Ag3AuMg4 (Im-3m) ((001)-plane biaxial strain: -2.25%, cell clamped out of plane) was studied in MACE-MPA-0 (machine-learned potential), where its strain energy Es equals 7.980 meV per atom and its average in-plane stress (tensile positive) equals -3.295 GPa.
ordered Cd0.75Hg0.25S (P3m1) (+2% uniaxial strain parallel to [11-20]) was studied in MACE-MPA-0+D3(BJ) (machine-learned potential), where its strain energy Es equals 0.918 meV per atom and its uniaxial stress (tension positive) equals 0.587 GPa.
Within PBE+SOC, In5Sn (R32) ((0001) plane strained biaxially by +1%) (remark: doubtful) is found to have a strain energy Es of 0.671 meV per atom.
Within CHGNet 0.3.0 (machine-learned potential), In2O3S3V2 (C2) ((001) plane strained biaxially by +1.6%) is found to have a strain energy Es of 2.023 meV per atom and an average in-plane stress (tensile positive) of 1.137 GPa.
Within MACE-MPA-0 (machine-learned potential), CdMg2O6Zn3 (P3m1) ((0001) plane strained biaxially by +2%) is found to have a strain energy Es of 5.029 meV per atom and an average in-plane stress (tensile positive) of 2.994 GPa.
Within DFT-PBEsol, Sr2HfSnO6 (I4/m) (-3% biaxial strain in the (001) plane) is found to have a strain energy Es of 24.25 meV per atom and an average in-plane stress (tensile positive) of -9.839 GPa.
Within GFN1-xTB (tight binding), ordered Si0.5Ge0.25Sn0.25 (R3m) ((10-10) plane strained biaxially by -1.5%) is found to have a strain energy Es of 4.673 meV per atom and an average in-plane stress (tensile positive) of -1.986 GPa.
Within PBEsol+D3(BJ), diamond (carbon) ((110)-plane biaxial strain: +3%, cell clamped out of plane) is found to have a strain energy Es of 36.37 meV per atom and an average in-plane stress (tensile positive) of 33.91 GPa.
Within SevenNet-0 (machine-learned potential), B2 AgMg ((111) plane strained biaxially by -1.5%) is found to have a strain energy Es of 2.775 meV per atom and an average in-plane stress (tensile positive) of -1.625 GPa.
Ge7Si5 (Cm) (+1.5% shear strain between [001] and [010]) was studied in GFN1-xTB (tight binding), where its strain energy Es equals 0.571 meV per atom and its shear stress equals 0.523 GPa.
Within MACE-MPA-0 (machine-learned potential), IrCo2 (P-3m1) (+1.2% uniaxial strain along [0001]) (remark: not the ground state) is found to have a strain energy Es of 2.126 meV per atom and a uniaxial stress (tension positive) of 4.527 GPa.
B2 nickel monoaluminide ((001) plane strained biaxially by +1%) was studied in MACE-MPA-0 (machine-learned potential), where its strain energy Es equals 1.202 meV per atom and its average in-plane stress (tensile positive) equals 1.619 GPa.
TiPdGe2 (Pmn21) (+2.25% shear strain between [001] and [100]) was studied in PET-OMAD-S (machine-learned potential), where its strain energy Es equals 0.559 meV per atom and its shear stress equals 0.534 GPa.
Within DFT (LDA), B2 cesium bromide ((110)-plane biaxial strain: +2.4%, cell clamped out of plane) is found to have a strain energy Es of 6.212 meV per atom and an average in-plane stress (tensile positive) of 1.065 GPa.
Within Vashishta (force field), α-cristobalite silica ([001], [100] shear strain component = +2.25%) is found to have a strain energy Es of 0.667 meV per atom and a shear stress of 0.698 GPa.
Within RPBE, ordered CdS0.5Se0.5 (P-4m2) ((001) plane strained biaxially by +1.5%) is found to have a strain energy Es of 1.615 meV per atom and an average in-plane stress (tensile positive) of 0.643 GPa.
Within DFT-PBE, AlGa2InO6 (R3) (-2% uniaxial strain parallel to [0001]) is found to have a strain energy Es of 3.748 meV per atom and a uniaxial stress (tension positive) of -5.154 GPa.
Within PET-OMAD-S (machine-learned potential), Ag10KY (P6/mmm) (+1.6% uniaxial deformation along [1-100], cell otherwise fixed) is found to have a strain energy Es of 1.768 meV per atom and a uniaxial stress (tension positive) of 1.723 GPa.
Within PET-MAD-S 1.6+D3(BJ) (machine-learned potential), Hf2O9SnSr3 (P4/mmm) ([110], [001] shear strain component = +5.4%) is found to have a strain energy Es of 10.77 meV per atom and a shear stress of 4.673 GPa.
GaO3Sc (R3c) (-3% uniaxial deformation along [0001], cell otherwise fixed) was studied in DFT-PBEsol, where its strain energy Es equals 8.062 meV per atom and its uniaxial stress (tension positive) equals -7.696 GPa.
Within r²SCAN+D3(BJ), ordered InSe0.75S0.25 (P3m1) ([11-20], [0001] shear strain component = +2.25%) is found to have a strain energy Es of 0.397 meV per atom and a shear stress of 0.201 GPa.
IrScSi3 (I4mm) (+4.5% uniaxial strain parallel to [110]) was studied in PET-OMat-S (machine-learned potential), where its strain energy Es equals 9.873 meV per atom and its uniaxial stress (tension positive) equals 4.127 GPa.
orthorhombic antimony selenide (Pnma) ((100) plane strained biaxially by -0.75%) was studied in rev-vdW-DF2, where its strain energy Es equals 0.764 meV per atom and its average in-plane stress (tensile positive) equals -0.566 GPa.
SnGeSeTe (R3m) (+2% uniaxial strain along [0001]) was studied in DFT-PBE, where its strain energy Es equals 0.902 meV per atom and its uniaxial stress (tension positive) equals 0.501 GPa.
Co6MoTi (P-6m2) ((0001) plane strained biaxially by +1.2%) was studied in EAM (force field), where its strain energy Es equals 3.257 meV per atom and its average in-plane stress (tensile positive) equals 3.380 GPa.
Within DFT (r2SCAN), Al4Mg3N8Zn3 (C2) (+1.5% uniaxial strain parallel to [010]) is found to have a strain energy Es of 1.498 meV per atom and a uniaxial stress (tension positive) of 2.896 GPa.
ordered Hf0.5Zr0.5O2 (P-4m2) (+3% uniaxial deformation along [110], cell otherwise fixed) was studied in PET-OMat-S+D3(BJ) (machine-learned potential), where its strain energy Es equals 14.01 meV per atom and its uniaxial stress (tension positive) equals 13.10 GPa.
Within PET-OMAD-S (machine-learned potential), hcp technetium (-1.2% uniaxial strain parallel to [1-100]) is found to have a strain energy Es of 1.439 meV per atom and a uniaxial stress (tension positive) of -3.003 GPa.
A 2D slab of S5SeW3 (uniaxial Δa/a0 = +1.5%, with a the shortest lattice vector) was studied in GFN1-xTB (tight binding), where its strain energy Es equals 2.247 meV per atom and its uniaxial stress as force per unit width (positive for tension) equals 1.567 N/m.
Within PBE+D3(BJ), BrPZn2 (R3m) ((0001) plane strained biaxially by +1%) is found to have a strain energy Es of 1.795 meV per atom and an average in-plane stress (tensile positive) of 1.313 GPa.
Al2LaO6Sc (Imm2) (+0.5% uniaxial strain parallel to [001]) was studied in DFT (r2SCAN), where its strain energy Es equals 0.236 meV per atom and its uniaxial stress (tension positive) equals 1.729 GPa.
Within PBE+D4, BiSbTe3 (R3m) (-0.75% uniaxial strain along [1-100]) is found to have a strain energy Es of 0.306 meV per atom and a uniaxial stress (tension positive) of -0.386 GPa.